Compound	System	Method	Remark	Isotropic static electronic polarizability [Å³]
gaseous SbMe2(NHtBu)	name: (tert-butylamido)dimethylantimony	ωB97M-V without VV10//ωB97X-D3(BJ)	not checked against measurements	19.2
gaseous TiCl3(dmp)	name: trichloro(3-dimethylaminopropyl)titanium	ωB97M-V without VV10//ωB97X-D3(BJ)	not checked against measurements	22.1
gaseous LaCl2(NEt2)	name: dichloro(diethylamido)lanthanum	ωB97M-V without VV10//ωB97X-D3(BJ)	not checked against measurements	19.9
gaseous Cr(CO)5(NH3)	name: amminepentacarbonylchromium	ωB97M-V without VV10//ωB97X-D3(BJ)	not checked against measurements	18.2